DFT results

Ge in Si(001) at +1.5% strain under Sb at Δμ = −0.48 eV was studied in LDA, where its surface formation energy equals 0.930 J/m2, its chemical potential Δμ at clearing equals -0.933 eV, its average surface stress f equals 0.198 N/m and its margin to a phase boundary equals 0.45 eV.